Calculated properties

- Nb3Mo4Cu [I4/mmm]: MACE-MPA-0 (machine-learned potential) formation energy 0.11 eV atom⁻¹
- Fr2Cs3RbH6 [Cm]: r²SCAN+D3(BJ)-ATM+SOC formation energy -0.27 eV atom⁻¹
- chalcopyrite CdSnP2: r2SCAN formation energy -0.17 eV atom⁻¹; vs experiment: formation enthalpy -89.8 kJ/mol, or -0.233 eV/atom
- Mg4Rh3Ni [R-3m]: revTPSS formation energy -0.30 eV atom⁻¹
- Zn4SnTe5 [I4/mmm]: MACE-MPA-0 (machine-learned potential) formation energy -0.20 eV atom⁻¹
- Sr3MgO [Pm-3m]: AM05 formation energy -1.15 eV atom⁻¹
- Sc2NbB6 [P6/mmm]: PBEsol formation energy -0.96 eV atom⁻¹
- ordered LaIn0.5Ga0.5 [P4/mmm]: PBEsol formation energy -0.54 eV atom⁻¹
- RbCdInF6 [P312]: PBEsol formation energy -2.49 eV atom⁻¹
- Zn2SiO4 [I-42d]: PBEsol formation energy -2.10 eV atom⁻¹; vs experiment: Zn2SiO4 (R-3): formation enthalpy -1636.7 kJ/mol (298 K)
- Sn4AsI2Br3 [C2/m]: PET-OMat-S (machine-learned potential) formation energy -0.60 eV atom⁻¹
- Ta2PdSi2 [Immm]: MS1 formation energy -0.50 eV atom⁻¹